1. V2O5 in Fdd2: G₀W₀@r2SCAN calculated least direct gap by G0W0 with spin-orbit coupling 4.64 eV, calculated excess of the least direct gap over the band gap by G0W0 with spin-orbit coupling 0.00 eV
2. Be3Te8SeO16F12 in Pm: G₀W₀@r2SCAN (with r2SCAN's spin-orbit coupling added) calculated least direct gap by G0W0 with spin-orbit coupling 6.12 eV, calculated excess of the least direct gap over the band gap by G0W0 with spin-orbit coupling 0.08 eV
3. Ag2SnTe2S in Cmc21: G₀W₀@r2SCAN (with r2SCAN's spin-orbit coupling added) calculated least direct gap by G0W0 with spin-orbit coupling 0.45 eV, calculated excess of the least direct gap over the band gap by G0W0 with spin-orbit coupling 0.00 eV
4. Bi2ZnTiO6 in P312: G₀W₀@r2SCAN (with r2SCAN's spin-orbit coupling added) calculated least direct gap by G0W0 with spin-orbit coupling 3.48 eV, calculated excess of the least direct gap over the band gap by G0W0 with spin-orbit coupling 0.41 eV